First-principles data

HSE06 run on monoclinic Ge4S2SeTe (Cm) finished: calculated band gap = 0.55 eV
r2SCAN run on tetragonal Rh3CuNi4 (P4/mmm), in the Rh3CuAl4 lattice finished: near-Fermi-level density of states (DOS, window half-width ≈ 0.2 eV) = 1.089 states/eV per atom, degree of spin polarisation around EF = -78.04 %, maximum spin magnetic moment on a single atom = 1.090 μ_B
MS-PBEl run on cubic PdAg7 (Fm-3m) finished: volume per atom = 16.8 A^3/atom
PET-OMAD-S (machine-learned potential) run on α-calcium difluoride, under uniaxial strain of -1.5% in the [111] direction finished: lattice thermal conductivity at 300 K, averaged over x, y and z = 9.405 W m-1 K-1, basal-plane (⊥ c) lattice thermal conductivity at T = 300 K = 8.744 W m-1 K-1, κL,c(300 K) = 10.72 W m-1 K-1, direction-averaged lattice contribution to the thermal conductivity at 300 K with every element isotopically pure = 9.452 W m-1 K-1 [experiment: unstrained CaF2 (fluorite, Fm-3m): thermal conductivity = 9.7 W/(m K) (300 K), thermal conductivity = 9.5 W/(m K) (298 K, natural), thermal conductivity = 9.71 W/(m K)]
PET-OMat-S (machine-learned potential) run on Ru3Ir (Pmm2) finished: volume per atom = 13.9 A^3/atom
PET-OMAD-S (machine-learned potential) run on NaTlAu2Te2 (P-3m1) (remark: without LO-TO splitting) finished: highest-frequency Γ mode without LO–TO splitting = 139 cm^-1
PBEsol run on tetragonal AuBiF4 (I41/amd) finished: static dielectric constant = 28.5
AM05 run on Nb3CrMo4 (P4/mmm) finished: near-Fermi-level density of states (DOS, window half-width ≈ 0.2 eV) = 0.573 states/eV per atom
r2SCAN run on tetragonal MgY2GeN4 (I-42m) finished: direction-averaged hole mass mh (harmonic mean) = 1.665 mₑ
HSE06+BSE run on hexagonal krypton (P63/mmc), under 1 GPa finished: Eb^exc of the direct-exciton ground state = 1.437 eV, lowest optically allowed excitonic transition energy = 7.317 eV, real part of the complex refractive index at 589 nm with excitonic effects = 1.564 [experiment: Kr (fcc, Fm-3m) at ambient pressure: exciton binding energy = 1.53 eV (Wannier series Rydberg, fitted for n >= 2); Kr (solid, Fm-3m) at ambient pressure: refractive index = 1.346 (at 546.1 nm, solid at the triple point)]
MACE-MPA-0 (machine-learned potential) run on orthorhombic MgCd2O3 (Immm) finished: volume per atom = 12.3 A^3/atom
TPSS run on Ba2LaZrO6 (C2/m) (remark: doubtful: it includes the strain energy of another functional's geometry) finished: ΔEf = -3.01 eV atom⁻¹
MS2 run on hexagonal TiNbGe (P-62m) finished: ΔEf = -0.64 eV atom⁻¹
BEEF-vdW run on hexagonal Fe3GaSn2 (P6/mmm) finished: net magnetic moment μ = 0.00 Bohr magnetons per atom
HSE06 run on rhombohedral CdZn2In2O6 (R3m) finished: wavenumber of the lowest-lying optical phonon at the Brillouin zone centre (negative if imaginary) = 46.02 cm^-1
PBEsol run on monoclinic Li2YInSeS3 (Pm) finished: volume per atom = 19.7 A^3/atom